Simulation summary

- Cu2GeHgSSe3(001) surface (space group Cm): DFT-r2SCAN (remark: on the first side of (001), C next to Cu, H to Cu and Se) r2SCAN E_act for CH4_ads dissociation 2.13 eV, CH4 dissociation barrier starting from the gas-phase molecule at the r2SCAN level 2.059 eV, r2SCAN dissociative adsorption energy of CH4 (adjacent fragments) 2.02 eV, E_TS(CH4 dissociation, r²SCAN) 2.06 eV
- Ag2Pd7(10-10) surface (space group P-31m): r2SCAN+rVV10 surface energy σ 1.90 J m-2
- Nb3O2Te4 (space group C2/m): r2SCAN+rVV10 E_exfol 18.72 meV Å⁻²
- Ca3Co2O12V3 (space group C2/c): r2SCAN+U surface oxygen vacancy formation energy 4.58 eV